wurtzite AlN, complex formed by a hydrogen interstitial and titanium replacing aluminum, charge -1, spin 1/2, about Cs symmetry, nucleus: Al with 4 N at 1.85 to 1.91 Å, 3.25 Å from the atom with the most spin, mean of 2 alike; r2SCAN on HSE06 geometries (remark: the isotropic part lacks core polarization); isotropic ²⁷Al hyperfine coupling a: 3.48 MHz; axial ²⁷Al hyperfine coupling b (A∥ = a + 2b): 0.53 MHz